DFT results

amorphous InGaZnO_x (In/Ga/Zn molar ratio 5/1/6), Zn atom (bonded to 5 O at 2.01 to 2.19 Å), quenched, defect-free, sample ID 5
functional: r²SCAN
remark: such values missed their lab check; a learned potential made the glass
⁶⁷Zn NMR quadrupolar coupling parameter C_Q: 6.9 MHz
asymmetry ηQ of the quadrupole coupling tensor: 0.43

amorphous InGaZnO_x (In/Ga/Zn molar ratio 1/3/6), Zn atom (bonded to 3 O; to 4 O without the defect; 2.76 Å from the defect) at an O vacancy (charge +2; the missing O was bonded to 4 Zn; nearest metals Zn at 2.1 Å, Zn at 2.6 Å, Zn at 2.8 Å, Zn at 2.9 Å and Ga at 3.5 Å)
functional: LAK on r2SCAN geometries
remark: such values missed their lab check; a learned potential made the glass
⁶⁷Zn NMR quadrupolar coupling parameter C_Q: 54.0 MHz

amorphous InZnO_x (In/Zn = 1/5), Zn atom (bonded to 4 O; 3.29 Å from the defect) at an O vacancy holding one H (charge +1; as H on metal; the missing O was bonded to 1 In and 3 Zn; nearest metals Zn at 2.1 Å, Zn at 2.2 Å, Zn at 2.4 Å, In at 2.4 Å and Zn at 3.1 Å)
functional: LAK on r2SCAN geometries
remark: such values missed their lab check; a learned potential made the glass
⁶⁷Zn NMR quadrupolar coupling parameter C_Q: 12.7 MHz

amorphous InGaZnO_x (In/Ga/Zn molar ratio 2/1/3), Zn atom (bonded to 5 O; 3.28 Å from the defect) at an O vacancy holding one H (charge -1; as H on metal; the missing O was bonded to 2 In and 1 Ga; nearest metals In at 1.9 Å, Ga at 1.9 Å, In at 2.4 Å, Zn at 2.6 Å and Zn at 3.3 Å)
functional: LAK on r2SCAN geometries
remark: such values missed their lab check; a learned potential made the glass; it may ionize in a larger cell; metals trap two of the electrons, and in HSE06 such forms are almost never as stable as charge +1
⁶⁷Zn NMR quadrupolar coupling parameter C_Q: -11.9 MHz

amorphous GaZnO_x (Ga/Zn = 1/5), Zn atom (bonded to 4 O; 3.69 Å from the defect) at interstitial H (charge -1; as a hydroxyl; nearest metals Ga at 2.4 Å, Zn at 2.4 Å, Zn at 2.8 Å, Zn at 3.0 Å and Zn at 3.1 Å)
functional: r²SCAN
remark: such values missed their lab check; a learned potential made the glass; metals trap two of the electrons, and in HSE06 such forms are almost never as stable as charge +1; includes a lasting rearrangement of the glass
⁶⁷Zn NMR quadrupolar coupling parameter C_Q: 8.6 MHz
asymmetry ηQ of the quadrupole coupling tensor: 0.72

amorphous GaZnO_x (Ga/Zn = 1/1), Zn atom (bonded to 5 O at 2.00 to 2.13 Å), quenched, defect-free, sample ID 5
functional: HSE06 on r2SCAN geometries
remark: such values missed their lab check; a learned potential made the glass
⁶⁷Zn NMR quadrupolar coupling parameter C_Q: 25.0 MHz

amorphous In-Zn oxide (In:Zn = 1:2), Zn atom (bonded to 4 O; 2.54 Å from the defect) at interstitial H (charge -1; as a hydroxyl; nearest metals Zn at 2.2 Å, Zn at 2.4 Å, Zn at 2.5 Å, Zn at 2.5 Å and Zn at 2.6 Å)
functional: r²SCAN
remark: such values missed their lab check; a learned potential made the glass; it may ionize in a larger cell; metals trap two of the electrons, and in HSE06 such forms are almost never as stable as charge +1; includes a lasting rearrangement of the glass
⁶⁷Zn NMR quadrupolar coupling parameter C_Q: 19.5 MHz
asymmetry ηQ of the quadrupole coupling tensor: 0.74

amorphous InGaZnO_x (In/Ga/Zn molar ratio 3/2/1), Zn atom (bonded to 5 O at 1.93 to 2.37 Å), quenched, defect-free, sample ID 6
functional: r²SCAN
remark: such values missed their lab check; a learned potential made the glass
⁶⁷Zn NMR quadrupolar coupling parameter C_Q: 30.7 MHz
asymmetry ηQ of the quadrupole coupling tensor: 0.88

amorphous InGaZnO_x (In/Ga/Zn molar ratio 2/3/1), Zn atom (bonded to 5 O; 2.94 Å from the defect) at an O vacancy (charge 0; the missing O was bonded to 2 In and 2 Ga; nearest metals Ga at 1.6 Å, In at 1.8 Å, In at 2.5 Å, Ga at 2.8 Å and Zn at 2.9 Å)
functional: r²SCAN
remark: such values missed their lab check; a learned potential made the glass
⁶⁷Zn NMR quadrupolar coupling parameter C_Q: -7.7 MHz
asymmetry ηQ of the quadrupole coupling tensor: 0.76

amorphous InGaZnO_x (In/Ga/Zn molar ratio 1/1/2), Zn atom (with a share of the trapped electrons; neighbours O at 2.03, 2.04 and 2.04 Å; nearest metal In at 2.77 Å; 2.45 Å from the defect) at interstitial H (charge -1; as a hydroxyl; nearest metals Zn at 2.4 Å, Zn at 2.4 Å, Zn at 2.5 Å, Zn at 2.8 Å and In at 2.9 Å)
functional: LAK on r2SCAN geometries
remark: such values missed their lab check; a learned potential made the glass; it may ionize in a larger cell; metals trap two of the electrons, and in HSE06 such forms are almost never as stable as charge +1; includes a lasting rearrangement of the glass; the sign means little, as η is near 1
⁶⁷Zn NMR quadrupolar coupling parameter C_Q: 14.4 MHz
asymmetry ηQ of the quadrupole coupling tensor: 1

amorphous InGaZnO_x (In/Ga/Zn molar ratio 1/2/1), Zn atom (bonded to 3 O; to 4 O without the defect; 2.72 Å from the defect) at an O vacancy holding two H (charge 0; as two H on metals; the missing O was bonded to 2 Ga and 1 Zn; nearest metals Ga at 1.7 Å, Zn at 2.6 Å, Ga at 2.6 Å, Ga at 3.1 Å and Ga at 3.1 Å)
functional: r²SCAN
remark: such values missed their lab check; a learned potential made the glass; includes a lasting rearrangement of the glass
⁶⁷Zn NMR quadrupolar coupling parameter C_Q: 44.5 MHz
asymmetry ηQ of the quadrupole coupling tensor: 0.18

amorphous InGaZnO_x (In/Ga/Zn molar ratio 1/1/4), Zn atom (neighbours O at 1.94, 1.98 and 2.14 Å; H at 1.62 Å; nearest metal Zn at 2.93 Å; 1.62 Å from the defect) at an O vacancy holding one H (charge -1; as H on metal; the missing O was bonded to 1 Ga and 2 Zn; nearest metals Ga at 1.6 Å, Zn at 1.7 Å, Zn at 2.3 Å, Zn at 3.1 Å and Zn at 3.2 Å)
functional: LAK on r2SCAN geometries
remark: such values missed their lab check; a learned potential made the glass; metals trap two of the electrons, and in HSE06 such forms are almost never as stable as charge +1
⁶⁷Zn NMR quadrupolar coupling parameter C_Q: 21.0 MHz
asymmetry ηQ of the quadrupole coupling tensor: 0.45

amorphous GaZnO_x (Ga/Zn = 1/2), Zn atom (bonded to 4 O; 3.76 Å from the defect) at an O vacancy (charge +2; the missing O was bonded to 1 Ga and 3 Zn; nearest metals Zn at 2.1 Å, Zn at 2.3 Å, Zn at 2.5 Å, Ga at 3.1 Å and Zn at 3.3 Å)
functional: HSE06 on r2SCAN geometries
remark: such values missed their lab check; a learned potential made the glass; includes a lasting rearrangement of the glass
⁶⁷Zn NMR quadrupolar coupling parameter C_Q: -11.9 MHz

amorphous InGaZnO_x (In/Ga/Zn molar ratio 2/1/1), Zn atom (bonded to 4 O at 1.94 to 2.01 Å), quenched, defect-free, sample ID 8
functional: HSE06 on r2SCAN geometries
remark: such values missed their lab check; a learned potential made the glass
⁶⁷Zn NMR quadrupolar coupling parameter C_Q: -11.0 MHz

amorphous InGaZnO_x (In/Ga/Zn molar ratio 5/1/3), Zn atom (bonded to 4 O; 3.54 Å from the defect) at an O vacancy holding one H (charge +1; as H on metal; the missing O was bonded to 3 In and 1 Zn; nearest metals Zn at 1.9 Å, In at 2.1 Å, In at 2.2 Å, In at 2.8 Å and Zn at 3.0 Å)
functional: r²SCAN
remark: such values missed their lab check; a learned potential made the glass
⁶⁷Zn NMR quadrupolar coupling parameter C_Q: 27.8 MHz
asymmetry ηQ of the quadrupole coupling tensor: 0.68

amorphous InZnO_x (In/Zn = 2/1), Zn atom (bonded to 4 O at 1.93 to 2.09 Å), quenched, defect-free, sample ID 5
functional: HSE06 on r2SCAN geometries
remark: such values missed their lab check; a learned potential made the glass
⁶⁷Zn NMR quadrupolar coupling parameter C_Q: 29.0 MHz

amorphous InZnO_x (In/Zn = 1/3), Zn atom (bonded to 4 O; 2.50 Å from the defect) at an O vacancy (charge +2; the missing O was bonded to 1 In and 2 Zn; nearest metals Zn at 2.2 Å, In at 2.2 Å, Zn at 2.2 Å, Zn at 2.5 Å and Zn at 2.8 Å)
functional: LAK on r2SCAN geometries
remark: such values missed their lab check; a learned potential made the glass
⁶⁷Zn NMR quadrupolar coupling parameter C_Q: 17.5 MHz

amorphous InGaZnO_x (In/Ga/Zn molar ratio 4/1/1), Zn atom (bonded to 4 O; 3.86 Å from the defect) at interstitial H (charge -1; as H on metal; nearest metals Ga at 1.6 Å, Zn at 1.8 Å, In at 2.5 Å, Zn at 2.7 Å and Ga at 3.1 Å)
functional: LAK on r2SCAN geometries
remark: such values missed their lab check; a learned potential made the glass; usually not the lowest form at this charge; includes a lasting rearrangement of the glass; the sign means little, as η is near 1
⁶⁷Zn NMR quadrupolar coupling parameter C_Q: 25.2 MHz

reduced-density amorphous InGaZnO4 (ρ = 5.24 g cm⁻³), Zn atom (bonded to 4 O; 3.09 Å from the defect) at interstitial H (charge +1; as a hydroxyl; nearest metals Zn at 2.5 Å, In at 2.7 Å, Zn at 3.0 Å, Zn at 3.1 Å and Ga at 3.4 Å)
functional: r²SCAN
remark: such values missed their lab check; a learned potential made the glass; includes a lasting rearrangement of the glass
⁶⁷Zn NMR quadrupolar coupling parameter C_Q: 25.1 MHz
asymmetry ηQ of the quadrupole coupling tensor: 0.53

amorphous GaZnO_x (Ga/Zn = 5/1), Zn atom (bonded to 4 O; 3.93 Å from the defect) at an O vacancy with one H 2.4 Å away (charge -1; as H on metal; the missing O was bonded to 2 Ga and 1 Zn; the metals nearest to the vacant site are Ga at 1.5 Å, Zn at 1.7 Å, Ga at 2.1 Å, Ga at 2.6 Å and Ga at 2.9 Å)
functional: LAK on r2SCAN geometries
remark: such values missed their lab check; a learned potential made the glass; metals trap two of the electrons
⁶⁷Zn NMR quadrupolar coupling parameter C_Q: -24.9 MHz

amorphous InGaZnO_x (In/Ga/Zn molar ratio 2/1/2), Zn atom (neighbours O at 1.94, 1.97, 1.98 and 2.00 Å; nearest metal Ga at 3.00 Å; 2.6 Å from the defect) at interstitial H (charge +1; as a hydroxyl; nearest metals Ga at 2.5 Å, Ga at 2.5 Å, Zn at 2.6 Å, In at 2.7 Å and In at 2.7 Å)
functional: r²SCAN
remark: such values missed their lab check; a learned potential made the glass; includes a lasting rearrangement of the glass
⁶⁷Zn NMR quadrupolar coupling parameter C_Q: 23.9 MHz
asymmetry ηQ of the quadrupole coupling tensor: 0.21

amorphous InZnO_x (In/Zn = 1/1), Zn atom (bonded to 5 O; to 4 O without the defect; 2.51 Å from the defect) at interstitial H (charge -1; as a hydroxyl; nearest metals Zn at 2.5 Å, Zn at 2.5 Å, In at 2.6 Å, In at 2.9 Å and In at 3.1 Å)
functional: LAK on r2SCAN geometries
remark: such values missed their lab check; a learned potential made the glass; it may ionize in a larger cell; metals trap two of the electrons, and in HSE06 such forms are almost never as stable as charge +1; includes a lasting rearrangement of the glass
⁶⁷Zn NMR quadrupolar coupling parameter C_Q: -19.3 MHz

amorphous GaZnO_x (Ga/Zn = 2/1), Zn atom (bonded to 4 O at 1.92 to 2.07 Å), quenched, defect-free, sample ID 4
functional: HSE06 on r2SCAN geometries
remark: such values missed their lab check; a learned potential made the glass
⁶⁷Zn NMR quadrupolar coupling parameter C_Q: 23.7 MHz

amorphous InZnO_x (In/Zn = 5/1), Zn atom (bonded to 4 O; to 5 O without the defect; 3.29 Å from the defect) at interstitial H (charge -1; as H on metal; nearest metals In at 1.8 Å, Zn at 1.9 Å, In at 2.8 Å, Zn at 2.9 Å and In at 2.9 Å)
functional: LAK on r2SCAN geometries
remark: such values missed their lab check; a learned potential made the glass; usually not the lowest form at this charge
⁶⁷Zn NMR quadrupolar coupling parameter C_Q: -16.9 MHz

amorphous InGaZnO_x (In/Ga/Zn molar ratio 1/4/1), Zn atom (bonded to 5 O; to 4 O without the defect; 3.10 Å from the defect) at interstitial H (charge +1; as a hydroxyl; nearest metals Ga at 2.4 Å, In at 2.7 Å, Ga at 3.0 Å, Zn at 3.1 Å and Ga at 3.4 Å)
functional: HSE06 on r2SCAN geometries
remark: such values missed their lab check; a learned potential made the glass; the sign means little, as η is near 1
⁶⁷Zn NMR quadrupolar coupling parameter C_Q: 29.7 MHz